Co2FePaO6 in #146 | r2SCAN+U | energy above hull: 70 meV/atom | density: 7.14 g/cm³ | formation energy with spin-orbit coupling: -2.255 eV/atom